The reaction [C6H4N3]* + Hf(NMe2)4 → NMe2* + [C6H4N3]Hf(NMe2)3* (Hf(NMe2)4 = tetrakis(dimethylamido)hafnium) at a full inhibitor layer of benzotriazole (bound by benzotriazole + OH* → C6H4N3* + H2O; 4.2 per nm²), less one molecule per cell, on amorphous HfO2 with 6.7 OH per nm² (1.19 nm² cell) was studied in rev-vdW-DF2//r²SCAN+rVV10 (remark: not checked against measurements; in the adsorbed product the ligand only bridges to the surface; one patch of a glass that a learned potential made), where its reaction energy (from the separated reactants to the adsorbed products) equals -0.78 eV.